DFT results

1. rhombohedral BiAlO3 (space group R3c), interstitial O, in the growth that favours it most: r2SCAN with HSE06 band edges (remark: further charges may be stable) formation energy with Fermi level at valence band top (charge 0) 3.31 eV, formation energy with Fermi level at valence band top (charge -1) 6.57 eV, formation energy with Fermi level at valence band top (charge -2) 8.90 eV
2. monoclinic C$_{18}$H$_{32}$CdN$_{6}$O$_{8}$ (space group C2), chlorine on the oxygen site, site 4c at 0.07 0.29 0.31: HSE06 hybrid DFT transition level above valence band (+1/0) 3.26 eV, transition level below conduction band (+1/0) 3.02 eV, transition level above valence band (0/-1) 4.49 eV, transition level below conduction band (0/-1) 1.79 eV
3. vacancy-ordered layered perovskite Cs$_{3}$Bi$_{2}$Br$_{9}$, hydrogen at an interstitial site: HSE06 hybrid DFT transition level above valence band (+1/-1) 1.88 eV, transition level below conduction band (+1/-1) 1.25 eV
4. ZnMoTeO6 (space group P21212), Fe on Zn's site: r2SCAN+rVV10 with HSE06 band edges unpaired electrons (charge +3) 3, unpaired electrons (charge +2) 4, unpaired electrons (charge +1) 5, unpaired electrons (charge 0) 4
5. Cu2CdSnSe2S2 (space group C2), Sn vacancy, in the growth that favours it most: r2SCAN with HSE06 band edges (remark: further charges may be stable) formation energy with Fermi level in mid gap 3.03 eV
6. Cu$_{2}$CdSi$_{0.625}$Ge$_{0.375}$S$_{4}$ (space group Pmn2$_{1}$), chemically disordered alloy: r2SCAN meta-GGA mixing energy 0.8 meV/atom, interaction parameter 0.026 eV per shared site, density 4.42 g/cm³, volume above Vegard's law 0.0 %
7. BaTaF7 (space group Pa-3), interstitial H, in the growth that favours it most: r2SCAN with HSE06 band edges formation energy with Fermi level in mid gap 0.28 eV
8. sinoite (Si$_{2}$N$_{2}$O), oxygen-on-nitrogen antisite defect next to a nitrogen vacancy defect: r2SCAN meta-GGA (remark: O_N–v_N(-4) may not be converged; at or just beyond a band edge in HSE06) transition level above valence band (-2/-4) 6.06 eV
9. tetragonal CuInSiS$_{4}$ (space group I$\bar{4}$), silicon vacancy defect, in the growth that favours it most: r2SCAN with HSE06 band edges (remark: further charges may be stable) formation energy with Fermi level at valence band top (charge -4) 11.19 eV
10. ZnTeS (51.1% S) (space group F$\bar{4}$3m), chemically disordered alloy: r2SCAN+rVV10 mean nearest neighbour distances (Zn–Te) 2.60 Å, mean nearest neighbour distances (Zn–S) 2.37 Å
11. c-BN, silicon on the boron site next to a nitrogen vacancy defect: HSE06 hybrid DFT (remark: v_N can rearrange into a lower defect) binding energy (positive if they attract) (Fermi level at the valence band's top) -0.61 eV, binding energy (positive if they attract) (Fermi level at mid-gap) 0.85 eV, binding energy (positive if they attract) (Fermi level at the conduction band's bottom) 7.35 eV, binding energy (positive if they attract) (between neutral defects) 5.47 eV
12. La3Cu3Bi4 (space group I-43d), Bi and Cu on each other's sites, charge: 0: r2SCAN+rVV10 energy to exchange two nearby atoms 4.62 eV